Calculated properties

BaAl2NbO6 (space group I-42m) (at 4 GPa) was studied in r²SCAN, where its ΔV/V equals -1.971 %.
Within rev-vdW-DF2, MoReS3Se (space group P3m1) (at 6 GPa) is found to have a ΔV/V of -9.564 %.